Computed values

formula & case & method & remark & Mo 3d5/2 core-level binding energy relative to E$_{F}$ (calibrated against one experimental peak) [eV] & E$_{B}$(Mo 3d5/2) − E$_{B}$(substrate Mo 3d5/2) [eV] \\
\hline
Mo(110) surface with a 1/2 ML (2×1) oxygen overlayer in threefold sites & surface Mo atom (bonded to 2 O and 10 Mo, and to Cl of the adsorbate; 1.1 Å below the adsorbate-free surface's top heavy atom) beside reacted SiCl4 (split into Cl3Si (on O) and Cl (on Mo)), adsorption density 0.89 nm⁻² & RPBE ΔSCF on r2SCAN+rVV10 geometries & its lab check passed, but had no case like this; other products may be lower & 228.26 & 0.36 \\